Formula, System, Method, Remark, Result
Ge on Hf's site near the interface of amorphous HfO2 on amorphous InGaZn4O7, "1.1 Å into the amorphous HfO2 from interface 1, at a site bonded to 5 O", HSE, one site in one model; includes a wider rearrangement of the stack; involves a charge at which the stack's own anions bond to each other; this method missed its lab check, "E(+2/0) − EV, with EV of amorphous InGaZn4O7 1.19 eV; E_CBM(a-InGaZn4O7) − ε(+2/0) 1.28 eV; E(+2/0) − EV, with EV of amorphous HfO2 0.93 eV; E_CBM(a-HfO2) − ε(+2/0) 4.62 eV"
interstitial oxygen near the interface between amorphous Al2O3 and the underlying amorphous InGaZn4O7, "z = 0.1 Å into a-Al2O3 (z = 0 at interface 1), nearest bonded atoms 2 O at q = +2, 2 Al and 3 Zn at q = -2", HISS, one site in one model; a metastable level in HSE06; the glass itself may hold the carrier; not converged with the cell's size; its depth differs with its charge; the same calculation in HSE06 missed its lab check, "E(+1/0) − EV, with EV of amorphous InGaZn4O7 0.98 eV"